DFT results

- 4H-SiC (space group P63mc), interstitial C next to interstitial O, 4H polytype, charge -1, Cs symmetry, local vibrational mode: the 4th highest of 5 found about its light atoms, mostly of atoms other than the defect's C and O, in a phonon gap: DFT-r2SCAN share of the mode's kinetic energy (on the defect's O) 0.03, share of the mode's kinetic energy (on a Si 1.94 Å from the defect's O, the higher in share of 2 such) 0.03, share of the mode's kinetic energy (on a Si 1.94 Å from the defect's O, the lower in share of 2 such) 0.02
- bixbyite In2O3 (space group Ia-3), Mo on In's site, charge +2, spin 1/2, on the In site with 6 O at a mean 2.19 Å, about C2 symmetry, nucleus: In with 6 O at 2.10 to 2.30 Å, 3.87 Å from the atom with the most spin, mean of 2 alike: DD-PBE0 on HSE06 geometries (remark: the isotropic part lacks core polarization) isotropic ¹¹⁵In hyperfine coupling a 20.1 MHz, axial ¹¹⁵In hyperfine coupling b (A∥ = a + 2b) 0.83 MHz
- the reaction TiCpCl* → TiCl* + (Cp)* on Si/Ti-terminated Ti5Si3(0001): harmonic transition-state theory on rev-vdW-DF2 (remark: this method missed its lab check on barriers; the program warned about an electronic state; the saddle has no imaginary mode on a rigid slab) log10 of the forward rate constant in s⁻¹ (200 °C) 5.8, log10 of the forward rate constant in s⁻¹ (300 °C) 7.1, log10 of the forward rate constant in s⁻¹ (400 °C) 8.0, log10 of the backward rate constant in s⁻¹ (300 °C, per site at unit coverages) 9.5
- Ni at the Σ7 (321) symmetric tilt boundary with a [-111] tilt axis in fcc rhodium, substituting for Rh, 1.23 solute atoms per nm²: PBEsol + Landauer transport (remark: the same calculation in r2SCAN missed its lab check on pure metals' clean boundaries; what a magnetic solute adds depends strongly on the functional; the functionals differ on the solute's moment; may not be converged; its magnetic state is unsure) specific resistance added to the clean boundary's -0.012 fΩ m², specific resistance 0.495 fΩ m², mean electron reflection probability 53.2 %, Landauer conductance per area 1.074 ×10¹⁵ S/m²
- clean rutile GeO2 (110) surface, ordered monolayer of the phosphonic acid C18H39O3P (R-PO(OH)2 → RPO3H* + H*, R = octadecyl, H* on a surface anion), 2.8 molecules per nm², 1 per cell: BEEF-vdW on rev-vdW-DF2 geometries (remark: not checked against measurements; sensitive to the slab's thickness) reaction energy per molecule (from the uncoated surface and the gas, negative if favourable) -3.38 eV
- GaN(10-10) whose top Ga and N atoms carry one OH and one H respectively, after F has displaced 6.1 OH per nm², 0.99 nm² cell: r2SCAN+rVV10 number of broken back bonds in the cell 0
- Janus monolayer Si2SeTe of SnS type with Si–Se in the top sublayer and Si–Te in the bottom sublayer, relaxed from a polar start: HSE06 on r2SCAN+rVV10 geometries (remark: not checked against measurements; another form is lower than the polar one) computed band gap 0.95 eV
- clean rutile-type SnO2(110), etch step *SnF + HF(g) → *SnF-F + H (on 1 O) (HF splitting its H-F bond; once the site has reacted with 1 HF), 1.29 nm² cell: r2SCAN+rVV10 (remark: sensitive to the slab's thickness; so low a frequency is only rough) lower bound on the transition state's imaginary frequency 94 cm-1